Calculated properties

Within DFT (r2SCAN), orthorhombic Ta4Mo3Rh intermetallic (Pmmm, No. 47) is found to have a width of the hyperbolic region of 0.00 eV and an absorptive part ε_2 of the interband dielectric function averaged from 800 to 2500 nm of 45. tetragonal CuZn6Ga intermetallic (P4/mmm, No. 123) was studied in DFT (r2SCAN), where its reflectivity for light of wavelength 450 nm equals 75 %, its reflectivity for light of wavelength 550 nm equals 87 %, its reflectivity for light of wavelength 633 nm equals 92 % and its reflectivity for light of wavelength 650 nm equals 92 %. Within r2SCAN+rVV10 shifted to the HSE06 gap, monoclinic Na2PmPuTe4 (sodium promethium plutonium telluride) (P2/m, No. 10) is found to have a RI (long-wavelength limit) of 2.58, an ε_inf of 6.66, an index of refraction n for 589 nm light of 2.91, a zero-frequency electronic birefringence Δn(0) of 0.221, a double refraction for 589 nm light of 0.475 and a direct optical absorption onset E_onset at 1 μm⁻¹ of 1.94 eV. Within DFT (r2SCAN), monoclinic Au2ScO4 (gold scandium oxide) (C2/c, No. 15) is found to have an enthalpy of formation of -1.35 eV/atom.